Computed values

formula	symmetry	theory	least direct gap by evGW0 [eV]
hexagonal ScGe₂Cl₆F	P6̄m2, No. 187	evGW0 from PBE	3.71